Computed values

Q: What does r²SCAN+U give for monoclinic cesium potassium tungsten fluoride CsK2WF6 (P21/c, no. 14)?
A: The magnetisation is 0.18 T.

Q: What does r²SCAN give for tetragonal titanium iron germanide TiFe6Ge (P4/mmm, no. 123)?
A: The magnetisation is 1.57 T and the spin polarisation at Fermi level is -43 %.

Task: estimate the r²SCAN result for tetragonal intermetallic Fe5CoPt2 (I4/mmm, no. 139).
Answer: magnetisation 2.01 T and spin polarisation at Fermi level -55 %

Task: estimate the r²SCAN result for Ba2CaZn (P4/mmm).
Answer: magnetisation 0.008 T and spin polarisation at Fermi level -2 %

Task: estimate the r²SCAN result for tetragonal intermetallic Zr5Cu3 (P4/mmm, no. 123).
Answer: magnetisation 0.061 T and spin polarisation at Fermi level -20 %

Task: estimate the r²SCAN result for cubic chromium manganese rhodium silicide CrMnRhSi (F-43m, no. 216).
Answer: magnetisation 0.46 T and spin polarisation at Fermi level 90 %

Task: estimate the r²SCAN result for tetragonal intermetallic MnCoAl5 (P4/mmm, no. 123).
Answer: magnetisation 0.39 T and spin polarisation at Fermi level -6 %

Task: estimate the r²SCAN+rVV10 result for monoclinic Hg3UTe2Cl6 (P21/c, no. 14).
Answer: magnetisation 0.064 T